Computed values

At the DFT (PBEsol) level, the (0001) surface of hexagonal YH3O3 (5.2 Å thick film) shows a surface energy of 0.77 J/m^2.
At the hybrid DFT (HSE06) level, the (10-10) surface of Hf2AlN MAX phase (P63/mmc) (13.7 Å film) (remark: doubtful: it includes the strain energy of another functional's geometry) shows a surface energy of 2.60 J/m^2.
According to hybrid DFT (HSE06), the (10-10) surface of C14 Mg2Lu (P63/mmc) (15.4 Å film) (remark: doubtful: it includes the strain energy of another functional's geometry) has a surface energy of 0.95 J/m^2.
According to PET-OMat-S (machine-learned potential), the (110) surface of Ti2TaNb8 (C2/m) (8.6 Å thick film) has a surface energy of 2.08 J/m^2.